Simulation summary

crystal, case, functional, widest Cl–W–F angle [°]
gaseous WFCl5⁺, "doublet, cation of: pentachlorofluorotungsten", ωB97X-D3(BJ), 172